DFT results

Task: estimate the r2SCAN molecular dynamics result for the recoil ejection of Cl from the surface of initially bare TiN(100), then modified (N replaced by 3 Cl: 1.4 per nm²) (kick along the outward normal to the Cl atom, which has 4 Cl-Ti bonds to the surface and lies 0.95 Å below the highest atom, 0.71 nm² cell at 0 K, one trajectory after a recoil of 4.784 eV) (remark: the fragment may still share charge with the slab where its flight was stopped).
Answer: spin moment inside the atomic spheres of the chlorine at 10.17 fs 0.00 Bohr magnetons, spin moment inside the atomic spheres of the chlorine at 21.81 fs 0.00 Bohr magnetons, spin moment inside the atomic spheres of the chlorine at 35.2 fs 0.00 Bohr magnetons, spin moment inside the atomic spheres of the chlorine at 48.24 fs 0.00 Bohr magnetons, spin moment inside the atomic spheres of the chlorine at 65.08 fs 0.00 Bohr magnetons and spin moment inside the atomic spheres of the chlorine at 87.53 fs 0.00 Bohr magnetons

Q: What does transition-state theory on HSE06-D3(BJ)//r2SCAN+rVV10 give for the reaction O-H* + Hf(NMe2)4 → O-Hf(NMe2)3* + HNMe2 (Hf(NMe2)4 = tetrakis(dimethylamido)hafnium) on β-Si₃N₄(0001) with 6.0 × 10¹⁴ cm⁻² OH and 6.0 × 10¹⁴ cm⁻² NH (1.50 nm² cell, gas at 10 Pa) (remark: r2SCAN+rVV10 missed its lab check on sticking probabilities; a lower path may exist; the slab has a lower form)?
A: The lg(k_rev/s⁻¹), T = 250 °C is 7.6 and the log10 of the reactive sticking probability at 250 °C is 0.0.

Task: estimate the r2SCAN-D4//PBE0-D3(BJ) result for the gas-phase reaction AlHI2 → AlI + HI (remark: the same calculation in ωB97M-V missed its lab check on main-group barriers).
Answer: ΔH‡_298 (single step) 222.6 kJ/mol

Task: estimate the HSE06 on r2SCAN geometries result for an O atom (bonded to 1 In and 2 Ga; 3.58 Å from the defect) at an O vacancy holding two H (charge +2; as one H on metal and a hydroxyl; the missing O was bonded to 1 Ga and 3 Zn; nearest metals Zn at 1.8 Å, Zn at 1.9 Å, Zn at 2.1 Å, Ga at 2.4 Å and In at 3.4 Å) in amorphous In-Ga-Zn oxide (In:Ga:Zn = 1:2:1) (remark: such values missed their lab check; a learned potential made the glass).
Answer: ¹⁷O quadrupole coupling constant (C_Q) 5.61 MHz

Task: estimate the ωB97M-V//ωB97X-D3(BJ) result for the gas-phase dissociative ionization e⁻ + ZrCpCl → ZrCp + Cl⁺ + 2 e⁻ (remark: not checked against measurements; a ground state's spin is unsure).
Answer: thermodynamic energy threshold E_thr at 0 K 18.62 eV

Task: estimate the transition-state theory on optB88-vdW//r2SCAN+rVV10 result for the reaction [C5H7O2]* + Ta(NMe2)5 → NMe2* + [C5H7O2]Ta(NMe2)4* (Ta(NMe2)5 = pentakis(dimethylamido)tantalum) at a full inhibitor layer of acetylacetone (enol) (bound by Hacac → C5H7O2* + ½ H2; 2.7 per nm²) on clean copper (111) surface (1.48 nm² cell, gas at 10 Pa) (remark: not checked against measurements; from a constrained structure, not a true saddle; with estimated vibrations).
Answer: log10 of the first-order rate constant for reaction of the adsorbed species, in s⁻¹, at 250 °C 0.8

Task: estimate the r2SCAN on HSE06 geometries result for a gallium-on-hafnium substitution (Ga_Hf) in monoclinic HfZrO₄ (HZO) [Pc, no. 7] (polar orthorhombic phase, Hf and Zr in alternate (001) planes, charge -2, spin 1/2, about C1 symmetry, nucleus: O with 1 Ga at 1.99 Å and 2 Zr at 2.01 to 2.13 Å, 1.99 Å from the atom with the most spin) (remark: this charge is never the stable one).
Answer: oxygen-17 quadrupole coupling constant (QCC) -2.56 MHz and spin density integrated over the atom's Voronoi cell 0.032 electrons

Task: estimate the ωB97X-D3(BJ) result for gaseous CdI⁻ (singlet, anion of: cadmium monoiodide).
Answer: net Hirshfeld charge on the Cd atom -0.29 e and net Hirshfeld charge on the I atom -0.71 e

Task: estimate the r2SCAN+rVV10 result for an O atom (in C12H15HfO; bonded to H and Hf, and to Hf of the surface; donating an H bond to O) of the adsorbed product of the step O-Hf(MeCp)2(OMe)* + H2O → O-Hf(MeCp)2(OH)* + MeOH (earlier: Hf(MeCp)2Me(OMe) binds at O-H and loses Me as CH4) on monoclinic HfO₂(1̄11) hydroxylated to 2.3 bridged and 2.3 terminal OH groups/nm² (coverage 0.76 per nm²) (remark: the product may have lower forms).
Answer: length of the O–H bond 0.97 Å, length of the O–Hf bond 2.10 Å, length of the O-Hf bond to the substrate 2.20 Å, donated H-bond length (H···O) 1.97 Å and vertical distance above the highest heavy atom of the adsorbate-free surface 0.5 Å

Task: estimate the PBEsol (partly with r2SCAN force constants) + T-matrix and Boltzmann transport result for a chlorine-on-nitrogen substitution (Cl_N) in AlN (aluminum nitride) (neutral, Cl relaxed off the site, 1e20 defects/cm³) (remark: the same calculation in r2SCAN missed its lab check; the change in the bonds probably reaches beyond the atoms calculated).
Answer: mean rate of pure mass-difference scattering of phonons by defects at 2 THz 0.088 ns⁻¹, mean rate of pure mass-difference scattering of phonons by defects at 3 THz 0.49 ns⁻¹, mean rate of pure mass-difference scattering of phonons by defects at 4 THz 1.8 ns⁻¹, mean rate of pure mass-difference scattering of phonons by defects at 6 THz 18 ns⁻¹, mean rate of pure mass-difference scattering of phonons by defects at 8 THz 24 ns⁻¹ and mean rate of pure mass-difference scattering of phonons by defects at 12 THz 21 ns⁻¹

Task: estimate the r2SCAN+rVV10 result for a coherent epitaxial Ru layer on a one-monolayer-thick WS₂ sheet (remark: this method missed its lab check on wetting).
Answer: per-atom energy of deposited monolayer 1 relative to the unstrained bulk metal (negative if the film wets the substrate) 2.71 eV, energy change per atom on transferring metal from its unstrained bulk to monolayer 2 0.76 eV, energy change per atom on transferring metal from its unstrained bulk to monolayer 3 1.00 eV, Δγ = (E_ML/sub − E_sub − N E_bulk)/A 4.99 J m-2 and monolayer binding energy per adatom, relative to atoms in vacuum, for the first ML (> 0 if bound) 3.96 eV

Task: estimate the B2GP-PLYP-D3(BJ)//ωB97X-D3(BJ) result for the gas-phase dissociative ionization e⁻ + CuCl(C2Me2) → Cu(C2Me2) + Cl⁺ + 2 e⁻ (C2Me2: 2-butyne) (remark: not checked against measurements).
Answer: thermodynamic energy threshold E_thr at 0 K 17.98 eV

Q: What does ωB97M-V//ωB97X-D3(BJ) give for the gas-phase dissociation WClBr⁺ → WBr⁺ + Cl (remark: not checked against measurements)?
A: The D(0 K) is 4.37 eV.

Q: What does HSE06 ΔSCF on r2SCAN+rVV10 geometries give for a surface Zr atom (bonded to 6 O, and to F of the adsorbate; 1.7 Å below the adsorbate-free surface's top heavy atom; one of 3 alike) beside reacted NF3 (split into NO (with O from the slab, with no bond to the surface) and 3 × F (on Zr)) on hydroxylated monoclinic ZrO2(-111), with 4.5 bridging OH per nm² (coverage 0.75 per nm²) (remark: its lab check passed, but had no case like this; other products may be lower; less sure for a transition metal in a compound)?
A: The Zr 3d5/2 chemical shift referenced to the substrate's own Zr 3d5/2 line is 0.28 eV.

Task: estimate the HSE result for B on C's site next to interstitial H in C [Fd-3m] (in its lowest form at each charge) (remark: the pair may not be bound).
Answer: V_rel (q = -2, E_F = VBM) 7.3 Å³, defect relaxation volume in charge state -2 at E_F = E_CBM 5.6 Å³, (dE_f/dε_∥)_min over orientations, (001) biaxial strain, tension positive, q = -2, E_F = E_VBM -393 meV/%, largest (most positive) strain derivative of the formation energy among defect orientations, (001) biaxial tension, charge state -2, Fermi level at the valence band maximum -348 meV/%, strain derivative of the defect formation energy for uniaxial stress along [110] (tensile strain positive), charge state -2, E_F at the VBM, minimum over defect orientations -329 meV/% and strain coefficient of the formation energy (tension positive) for uniaxial loading along [110] with free lateral relaxation, most positive over orientations, charge -2, Fermi level at E_V -56 meV/%

Task: estimate the r2SCAN+rVV10//rev-vdW-DF2 result for the reaction Ru(C6H6)(chd)(g) + 5 CH3CH(CH3)OH(g) → Ru(s) + 5 CH3C(CH3)O(g) + 6 C2H4(g) (chd: 1,3-cyclohexadiene) (remark: this method missed its lab check, putting depositions too far uphill).
Answer: ΔE_elec of reaction 4.56 eV, ΔG at 200 °C with each gas at 1 bar -0.64 eV, ΔG at 300 °C with each gas at 1 bar -1.58 eV and ΔG at 400 °C with each gas at 1 bar -2.53 eV

Task: estimate the r2SCAN+rVV10 result for the reaction HF(g) → F(surface) + 1/2 H2(g) on W(110) slab, initially bare, with F surface coverage of 4.7 atoms per square nanometre (0.85 nm² cell) (remark: this method missed its lab check).
Answer: ΔE_r averaged over coverage from 0 to this value -1.38 eV

Task: estimate the ωB97X-D3(BJ) result for gaseous TeF⁺ (triplet, cation of: tellurium monofluoride).
Answer: net Hirshfeld charge on the Te atom 1.07 e, net Hirshfeld charge on the F atom -0.07 e, integrated spin density on the Te atom (Hirshfeld partitioning) 1.84 and integrated spin density on the F atom (Hirshfeld partitioning) 0.16

Q: What does ωB97M-V//ωB97X-D3(BJ) give for the gas-phase dissociative electron attachment e⁻ + SiPhCl2 → SiCl2 + Ph⁻ (remark: not checked against measurements)?
A: The thermodynamic energy threshold E_thr at 0 K is 1.21 eV.

Q: What does TASK on r2SCAN geometries give for indium-doped SiGe (F-43m) with a dopant concentration of 8.7×10²⁰ atoms/cm³ (3.7% of the germanium replaced) (ordered alloy, periodic array of neutral dopants, at the undoped r2SCAN lattice, no spin-orbit coupling) (remark: the same calculation in HSE06 missed its lab check)?
A: The computed hole-induced band gap change in the pristine host (jellium model, equal carrier density) is 0.021 eV, the optical mass of the pristine host at the same hole density with compensating jellium is 0.302 mₑ and the unscreened plasma energy E_p of the host crystal with the same hole density compensated by jellium instead of dopant ions is 1.99 eV.

Q: What does ωB97M-V//ωB97X-D3(BJ) give for the FeCl₂⁻ + CO⁺ ion-pair channel of gas-phase FeCl₂(CO) under electron impact (remark: not checked against measurements)?
A: The thermodynamic energy threshold E_thr at 0 K is 12.56 eV.

Q: What does DD-RSH-CAM give for interstitial Ta in In3AlAs4 [P-43m] (an ordered alloy) (remark: a lower state may be missing; spin-orbit coupling matters here, and is left out; less sure for a partly filled d or f shell; a charge may not be stable; an unsure finite-size correction; this method missed its lab check)?
A: The ε(5+/4+) − E_v is 0.05 eV and the E_c − ε(5+/4+) is 1.11 eV.

Task: estimate the r²SCAN result for an O atom (bonded to 1 Ga and 3 Zn; 3.35 Å from the defect) at an O vacancy holding two H (charge 0; as two H on metals; the missing O was bonded to 2 In and 1 Ga; nearest metals Ga at 1.8 Å, In at 2.1 Å, In at 2.4 Å, Ga at 3.4 Å and Zn at 3.5 Å) in amorphous In-Ga-Zn oxide (In:Ga:Zn = 3:1:2) (remark: such values missed their lab check; a learned potential made the glass).
Answer: ¹⁷O quadrupole coupling constant (C_Q) 0.67 MHz and asymmetry η_Q of the quadrupole coupling tensor 0.72

Q: What does LDA on r2SCAN+rVV10 geometries give for the SrRuO₃(001)/wz-AlN(0001)/SrRuO₃(001) heterostructure in short circuit with SrO electrode termination at both interfaces (8 cation planes thick, cubic perovskite SrRuO3 strained to fit the film, abrupt single-domain model) (remark: the same calculation in HSE06 missed its lab check; an electrode reconstructed; carriers spilled into the film in r2SCAN+rVV10, so barriers and fields reflect a pinned band edge, not the interface)?
A: The n-type SBH (polarization away from the interface) is 4.47 eV, the n-type SBH (polarization into the interface) is -0.04 eV, the E_F − E_V at the interface that the polarisation points away from is -0.35 eV and the hole barrier height for polarization directed toward the interface is 4.17 eV.

Q: What does r²SCAN give for vacant O site near the boundary between non-crystalline Al₂O₃ and non-crystalline In₃GaZn₂O₈ (5.2 Å into the amorphous In3GaZn2O8 from interface 2, at a site bonded to 2 In + 2 Zn) (remark: one site in one model; shallow levels aren't counted; a lower structure may be missing)?
A: The only stable charge state within the gap of amorphous In₃GaZn₂O₈ is 2 e.

Task: estimate the scalar-relativistic r2SCAN result for a free pair of neutral rhodium and iridium atoms (lowest electronic state found, classical scattering by the repulsive part of the potential, Rh striking Ir at rest, by laboratory energy) (remark: not checked against measurements).
Answer: nuclear stopping cross-section S_n(E) at E = 154 eV 342 eV Å², nuclear stopping cross-section S_n(E) at E = 461 eV 699 eV Å², nuclear stopping cross-section S_n(E) at E = 1535 eV 1400 eV Å² and nuclear stopping cross-section S_n(E) at E = 4606 eV 2390 eV Å²

Task: estimate the HSE06-D3(BJ) on r2SCAN+rVV10 geometries result for a 5-layer stack of BN in Ab Bc Cb Ac Cb stacking (sites lettered from the bottom, anions in capitals) (remark: not checked against measurements).
Answer: electrostatic potential step Δφ across the slab (vacuum above minus below) 109.2 mV and out-of-plane dipole moment per unit area P_2D (positive upward) 0.967 pC/m

Q: What does r2SCAN+rVV10 give for the reaction F* + aniline → NHPh* + HF on non-crystalline Al₂O₃ with an areal fluorine density of 7.2 atoms nm⁻² (1.11 nm² cell) (remark: this method missed its lab check on barriers; includes a rearrangement of the surface; one patch of a glass that a learned potential made; the slab has a lower form)?
A: The activation barrier relative to the adsorbed state is 2.27 eV.

Task: estimate the r2SCAN+rVV10 result for Er-doped, O-deficient tetragonal Hf₀.₅Zr₀.₅O₂ (P42/nmc) with Er on 6.25% of cation sites and compensating vacancies on 1.56% of O sites (clamped to the polar phase's (001) plane at 0% biaxial strain, in its own lowest orientation, one quasi-random Hf15Zr15Er2O63 cell) (remark: the tetragonal cell is distorted, and is tetragonal only on average).
Answer: effective coordination number of O 3.3 and average bond length l_av of O 2.146 Å

Q: What does r²SCAN give for an O atom (bonded to 2 In and 1 Ga; 2.83 Å from the defect) (the higher in coupling of 2 such) at an O vacancy (charge 0; the missing O was bonded to 3 In and 1 Ga; nearest metals In at 1.7 Å, In at 2.0 Å, Ga at 2.2 Å, In at 2.7 Å and Ga at 3.3 Å) in amorphous In-Ga-O with In:Ga = 2:1 (remark: such values missed their lab check; a learned potential made the glass; includes a lasting rearrangement of the glass)?
A: The ¹⁷O quadrupole coupling constant (C_Q) is 5.29 MHz and the asymmetry η_Q of the quadrupole coupling tensor is 0.26.

Q: What does r2SCAN+rVV10 give for polar o-Hf₀.₅Zr₀.₅O₂ co-doped with cation-site Y (6.25%) and anion-site F (3.12%) (stress-free, one quasi-random Hf15Zr15Y2O62F2 cell) (remark: not checked against measurements)?
A: The bulk modulus K (VRH) is 215 GPa and the Hill-averaged shear modulus is 110 GPa.

Task: estimate the r²SCAN result for a rhenium-on-gallium substitution (Re_Ga) in monoclinic gallium(III) oxide (on the 4i site with 6 O neighbours at a mean 2.00 Å).
Answer: net atomic charge of Re from Bader analysis, defect charge state +4 3.12 e, net atomic charge of Re from Bader analysis, defect charge state +3 2.88 e, net atomic charge of Re from Bader analysis, defect charge state +2 2.61 e and net atomic charge of Re from Bader analysis, defect charge state +1 2.29 e